Simulation summary

AsSe2 (C2/m), sheet, 1 layer by HSE06+D3 -> computed band gap 1.5 eV
Zr3Hf2S7Se3 (Cm, monoclinic), free-standing 2D crystal, 1 monolayer by GW (G0W0 from r2SCAN) -> computed band gap 2.3 eV
intermetallic FePdNi4 (C2/m, monoclinic), (100) surface, film thickness 3.8 Å by PBEsol+DMFT -> computed band gap 0.0 eV
β-quartz SiO2 by LAK -> computed band gap 6.0 eV; vs experiment: SiO2 (amorphous, fused silica): band gap 8.9 eV
lead cadmium tin telluride Pb3CdSnTe5 (Cm, monoclinic), (010) surface, film thickness 6.7 Å by HISS -> computed band gap 0.8 eV
Zr4Te5S3 (Cm, monoclinic) by HSE06+D3(BJ) -> computed band gap 0.0 eV
hafnium manganese phosphide HfMn2P2, (100)-oriented slab, ca. 8 Å thick, in the ordered crystal's own setting by DFT (PBEsol) -> computed band gap 0.0 eV
Sr2SiO4 (Fddd, orthorhombic), (001) surface, film thickness 6.4 Å by HISS -> computed band gap 5.5 eV
intermetallic Cr2Ir3Rh9Pd2 (Fmm2, orthorhombic) by DFT (PBEsol) -> computed band gap 0.0 eV
Al6PAs5 (Cm) by hybrid DFT (HSE06) -> computed band gap 2.1 eV
intermetallic MoFe4 (I4/m, tetragonal), (100) surface, film thickness 9.6 Å by PBEsol+DMFT -> computed band gap 0.0 eV
titanium manganese cobalt germanide TiMnCoGe (F-43m, cubic) by DFT (r2SCAN) -> computed band gap 0.3 eV